r2SCAN+D4 gives SClF3 (space group P-43m) a net magnetic moment μ of 0.00 μB per atom.